DFT results

rhombohedral RbLaSSe (#160); r2SCAN meta-GGA; calculated Eg: 2.8 eV
Mn2SnTe4 (Cmmm); AM05 (remark: not the ground state); calculated Eg: 0.0 eV
tetragonal Hf2Au3Rh (#99); HSE06 hybrid DFT; calculated Eg: 0.0 eV
orthorhombic Ag5Ge (#38); GGA-PBEsol; calculated Eg: 0.0 eV